Simulation summary

Compound	Symmetry	Functional	BTE-calculated LTC along the a axis at 300 K using r2SCAN [W/(m·K)]	Lattice contribution to the thermal conductivity along b at 300 K (Boltzmann transport, r2SCAN meta-GGA) [W/(m·K)]	Lattice thermal conductivity along the c axis at 300 K (BTE, r2SCAN) [W/(m·K)]	Λ_50 at 300 K (phonon BTE, r2SCAN) [nm]	Average LTC at 300 K excluding isotope scattering, from r2SCAN Boltzmann transport calculations [W/(m·K)]	4-phonon to total scattering rate ratio for heat-carrying modes (phonon BTE, r2SCAN, 300 K) [%]
melilite-type Y₂Be₂SiO₇	-	r2SCAN	7.42	7.42	8.24	68.5	7.71	5.1
RaNb8O14	Pbam	r2SCAN	5.23	5.76	7.30	69.7	6.13	3.1